Simulation summary

Q: What does DFT (r2SCAN) give for tetragonal CsRbGa₂O₄ [I4̄, #82]?
A: The CBM effective mass is 0.36 m_e.

Q: What does DFT (r2SCAN) give for PbZnSSe [P3m1]?
A: The CBM effective mass is 0.22 m_e.

Task: estimate the hybrid DFT (HSE06) result for cubic calcium nitride fluoride (Ca₂NF) [Fd3̄m, #227].
Answer: CBM effective mass 0.43 m_e

Q: What does r2SCAN+rVV10 give for rhombohedral Pb₂Bi₂STe₄ [R3m, #160]?
A: The CBM effective mass is 0.37 m_e.

Q: What does DFT (PBEsol) give for tetragonal yttrium orthoniobate (YNbO₄) [I4₁/amd, #141]?
A: The CBM effective mass is 0.99 m_e.

Task: estimate the rVV10 result for monoclinic HgTeSeS [C2/m, #12] (remark: doubtful: the gap is so narrow that the bands may be inverted).
Answer: CBM effective mass 0.35 m_e

Task: estimate the DFT (r2SCAN) result for monoclinic Cs₂KLa₃TeSe₅ [Cm, #8] (remark: doubtful).
Answer: CBM effective mass 0.64 m_e

Task: estimate the hybrid DFT (HSE06) result for monoclinic NaAgGa₂S₂Te₂ [C2, #5].
Answer: CBM effective mass 0.18 m_e

Q: What does DFT (r2SCAN) give for rhombohedral Na₃AuSe₂ [R3̄c, #167]?
A: The CBM effective mass is 0.35 m_e.

Task: estimate the MGGAC result for triclinic ScAsS₃Se [P1, #1].
Answer: CBM effective mass 1.06 m_e

Q: What does DFT (r2SCAN) give for monoclinic Mg₂SnGeAs₂P₂ [C2, #5]?
A: The CBM effective mass is 0.14 m_e.

Q: What does DFT (LDA) give for tetragonal BeCd₃Se₄ [I4̄2m, #121]?
A: The CBM effective mass is 0.08 m_e.